Compound  Symmetry  System  Functional  Electronic DOS in a window of about ±0.4 eV centered on the Fermi energy [states/eV per atom]
AsCdSbSn  R3m, rhombohedral  Zn on the Cd site, site fraction 1/7  PBEsol  0.115
Sr4CaB3PN5  Pm  middle pair  r2SCAN  0.034
LaNiSb2  P4/nmm  neutral Sb interstitial, 32-atom cell  HSE06  0.348
Ir$_{2}$RuY$_{4}$  R$\bar{3}$m, rhombohedral  neutral Y monovacancy (7-fold site), 28-atom simulation cell  HSE06  0.471